Calculated properties

According to HSE, RhCoPtAl [Pmmm] (collinear up-up-down state) (remark: doubtful) has an energy relative to the state initialized with parallel spins of -46.38 meV per Co atom.

At the r²SCAN level, Rb2AsSiH [P21/m] shows a crystal density of 3.295 g cm⁻³, an average nearest-neighbor distance of 2.244 Å, a unit cell dimension a of 6.637 Å, a b of 3.891 Å, a cell length c of 10.93 Å and a cell angle beta (conventional cell) of 101.0 °.